Simulation summary

- GaFe (space group P4/mmm), partner: Fe(110), face: (1 0 1): a learned potential, on a structure that it relaxed and DFT didn't work of adhesion to Fe(110) by a learned potential, on a structure that it relaxed and DFT didn't 3.94 J/m², wetting ratio with Fe(110) by a learned potential, on a structure that it relaxed and DFT didn't 0.70, energy of the interface with Fe(110) by a learned potential, on a structure that it relaxed and DFT didn't 0.11 J/m²